First-principles data

RPBE//rev-vdW-DF2 predicts that TaH₂* on the N-terminated ε-TaN(101̄1) surface (remark: the same calculation in rev-vdW-DF2 missed its lab check) has a formation energy referenced to solid tantalum and H₂ gas of -0.17 eV. HSE06-D3(BJ)//r2SCAN+rVV10 with a ωB97M-V cluster correction gives the etch step (*O)SiF3 + ClF3(g) → *OClF2 + SiF4(g) (ClF3 breaking the last Si-O back bond; once the site has reacted with 1 HF) on a-SiO₂ surface at a coverage of 4.1 F nm⁻² (initial coordination shell of the reacting Si: 3 F at 1.56, 1.57 and 1.57 Å plus 1 O at 1.61 Å, scissile bond 1.61 Å, supercell area 1.45 nm²) (remark: r2SCAN+rVV10 missed its lab check on barriers; a lower path may exist; one patch of a glass that a learned potential made; one site of one small amorphous model; other bonds change too; the surface is metastable, as it has a lower form) a reverse barrier from the adsorbed products of 0.69 eV.